Computed values

HSE06 predicts that MoNi8V (P4/m) (ε_[100] = +0.8%, uniaxial) has an electronic DOS in a window of about ±0.2 eV centered on the Fermi energy of 0.566 states/eV per atom, an E_strained − E_unstrained of 0.277 meV/atom and a longitudinal stress in uniaxial tension (+) or compression (−) of 1.345 GPa.
GGA-PBEsol predicts that HfNbCGe (P-3m1) (+2.4% biaxial strain in the (11-20) plane) has an electronic DOS in a window of about ±0.2 eV centered on the Fermi energy of 0.378 states/eV per atom, an E_strained − E_unstrained of 16.22 meV/atom and a mean in-plane stress (negative in compression) of 7.498 GPa.
GGA-PBEsol predicts that Ga5N4P (R3m) has an electronic DOS in a window of about ±0.2 eV centered on the Fermi energy of 0.063 states/eV per atom.
OFR2 gives NTi2Zn (R-3m) (ε_[1-100] = +2.4%, uniaxial) an electronic DOS in a window of about ±0.2 eV centered on the Fermi energy of 0.625 states/eV per atom and an average electron speed at the Fermi level of 2.903 10⁵ m/s.
LDA predicts that Bi2HgSn (P4/mmm) (remark: doubtful) has an electronic DOS in a window of about ±0.2 eV centered on the Fermi energy of 0.510 states/eV per atom and an average electron speed at the Fermi level of 8.275 10⁵ m/s.
LDA gives InPo2Sc (P-3m1) an electronic DOS in a window of about ±0.2 eV centered on the Fermi energy of 0.173 states/eV per atom and an average electron speed at the Fermi level of 4.657 10⁵ m/s.
HSE06 gives GaMg2Zr (I4/mmm) an electronic DOS in a window of about ±0.2 eV centered on the Fermi energy of 0.632 states/eV per atom, an average electron speed at the Fermi level of 4.757 10⁵ m/s, a stiffness matrix element C11 of 92.01 GPa, a stiffness matrix element C12 of 98.46 GPa, a stiffness matrix element C13 of 33.36 GPa and a stiffness matrix element C33 of 105.5 GPa.
WC predicts that CrPt5 (P4/mmm) (under biaxial strain of +1% in the (001) plane) has an electronic DOS in a window of about ±0.2 eV centered on the Fermi energy of 1.294 states/eV per atom, a spin polarisation in the vicinity of the Fermi level of 6.15 %, a magnetocrystalline anisotropy constant K (K > 0 for an easy axis) of 0.272 MJ/m³, a mL (most magnetic element) of 0.021 μB, an E_strained − E_unstrained of 3.426 meV/atom and a mean in-plane stress (negative in compression) of 3.616 GPa.
rev-vdW-DF2 predicts that Pt2S3Se3Ti (P3m1) ((0001)-plane biaxial strain: +1.6%, cell clamped out of plane) has an electronic DOS in a window of about ±0.2 eV centered on the Fermi energy of 0.207 states/eV per atom, an E_strained − E_unstrained of 5.556 meV/atom and a mean in-plane stress (negative in compression) of 2.844 GPa.
r2SCAN-L predicts that Ni5Si3 (Cmmm) has an electronic DOS in a window of about ±0.2 eV centered on the Fermi energy of 0.444 states/eV per atom.
HSE06 predicts that Ag2InSc3 (P4/mmm) has an electronic DOS in a window of about ±0.2 eV centered on the Fermi energy of 0.495 states/eV per atom.
r²SCAN predicts that Al2HfNi4Sc (P-6m2) has an electronic DOS in a window of about ±0.2 eV centered on the Fermi energy of 0.701 states/eV per atom, a polycrystalline shear modulus in the Voigt-Reuss-Hill approximation of 58.39 GPa, a polycrystalline Young's modulus (Hill) of 154.5 GPa, a stiffness matrix element C11 of 237.1 GPa, a stiffness matrix element C12 of 115.4 GPa and a stiffness matrix element C13 of 101.0 GPa.
WC predicts that AuGa3Sc2 (P3m1) (under +3.6% shear between [0001] and [11-20]) has an electronic DOS in a window of about ±0.2 eV centered on the Fermi energy of 0.262 states/eV per atom.
GGA-PBEsol predicts that B2Ni2Y (Fddd) (ε_[001] = +1%, uniaxial) has an electronic DOS in a window of about ±0.2 eV centered on the Fermi energy of 0.572 states/eV per atom, an E_strained − E_unstrained of 0.453 meV/atom and a longitudinal stress in uniaxial tension (+) or compression (−) of 0.967 GPa.
GGA-PBEsol gives Na6CdSn2 (C2/m) (-2% biaxial strain in the (100) plane) an electronic DOS in a window of about ±0.2 eV centered on the Fermi energy of 0.165 states/eV per atom, an E_strained − E_unstrained of 3.316 meV/atom and a mean in-plane stress (negative in compression) of -0.773 GPa.
r2SCAN+D3(BJ) gives S4Se2TaW2 (P3m1) (under biaxial strain of +2.25% in the (0001) plane) an electronic DOS in a window of about ±0.2 eV centered on the Fermi energy of 0.269 states/eV per atom, an E_strained − E_unstrained of 15.96 meV/atom and a mean in-plane stress (negative in compression) of 5.633 GPa.
WC gives Cu (Fm-3m) (+3% uniaxial strain along [001]) an electronic DOS in a window of about ±0.2 eV centered on the Fermi energy of 0.294 states/eV per atom and an average electron speed at the Fermi level of 11.14 10⁵ m/s.
GGA-PBEsol predicts that ordered Fe3Si0.5Ge0.5 (P4/mmm) (in the ferromagnetic phase) has an electronic DOS in a window of about ±0.2 eV centered on the Fermi energy of 0.792 states/eV per atom, a spin polarisation in the vicinity of the Fermi level of -10.85 % and a largest atomic spin magnetic moment of 2.545 μB.
MS2 gives alpha-chromium (under +2.25% shear between [001] and [110]) an electronic DOS in a window of about ±0.2 eV centered on the Fermi energy of 0.601 states/eV per atom, an average electron speed at the Fermi level of 5.810 10⁵ m/s, an E_strained − E_unstrained of 1.702 meV/atom and a shearing stress of 2.384 GPa.
HSEsol gives AgCd2Y3 (P-3m1) an electronic DOS in a window of about ±0.2 eV centered on the Fermi energy of 0.623 states/eV per atom.
HSE06 predicts that C3W4 (R-3m) (using the V4C3 cell parameters) has an electronic DOS in a window of about ±0.2 eV centered on the Fermi energy of 0.317 states/eV per atom.
AM05 gives Au4In2PSb (I4/mmm) (remark: doubtful) an electronic DOS in a window of about ±0.2 eV centered on the Fermi energy of 0.457 states/eV per atom.
GGA-PBEsol predicts that Fe2CoPd3Ni2 (R3m) has an electronic DOS in a window of about ±0.2 eV centered on the Fermi energy of 1.005 states/eV per atom, a spin polarisation in the vicinity of the Fermi level of -59.62 % and a largest atomic spin magnetic moment of 2.826 μB.
r²SCAN predicts that Au3Co (Pm-3m) (remark: not the ground state) has an electronic DOS in a window of about ±0.2 eV centered on the Fermi energy of 0.330 states/eV per atom, an average electron speed at the Fermi level of 7.755 10⁵ m/s and a largest atomic spin magnetic moment of 2.063 μB.
r²SCAN gives Co4FeNi (P6/mmm) (using the FeCo4Pt cell parameters) an electronic DOS in a window of about ±0.2 eV centered on the Fermi energy of 0.778 states/eV per atom, a spin polarisation in the vicinity of the Fermi level of -63.28 %, a largest atomic spin magnetic moment of 3.074 μB and a mL (most magnetic element) of 0.063 μB.
GGA-PBEsol gives Co3NiZr2 (R-3m) (under biaxial strain of -0.75% in the (10-10) plane) an electronic DOS in a window of about ±0.2 eV centered on the Fermi energy of 1.221 states/eV per atom, an E_strained − E_unstrained of 1.676 meV/atom and a mean in-plane stress (negative in compression) of -2.839 GPa.
r2SCAN-L gives Sn2C3 (Imm2) an electronic DOS in a window of about ±0.2 eV centered on the Fermi energy of 0.227 states/eV per atom.
r²SCAN predicts that Al3Y3AgCuHg (P-6) has an electronic DOS in a window of about ±0.2 eV centered on the Fermi energy of 0.425 states/eV per atom.
AM05 predicts that FeV6W (Amm2) (under biaxial strain of +1% in the (001) plane) has an electronic DOS in a window of about ±0.2 eV centered on the Fermi energy of 1.063 states/eV per atom.
LDA predicts that Co3IrNi2Ru2 (Pmmm) ((001)-plane biaxial strain: +1.5%, cell clamped out of plane) has an electronic DOS in a window of about ±0.2 eV centered on the Fermi energy of 1.382 states/eV per atom, a spin polarisation in the vicinity of the Fermi level of -12.26 % and a largest atomic spin magnetic moment of 1.444 μB.
r2SCAN+D3(BJ)-ATM+SOC gives Zr3Nb3Ir2 (Pmm2) an electronic DOS in a window of about ±0.2 eV centered on the Fermi energy of 0.790 states/eV per atom.
HSE06 predicts that La2Li3AlSn4 (P-4m2) has an electronic DOS in a window of about ±0.2 eV centered on the Fermi energy of 0.097 states/eV per atom.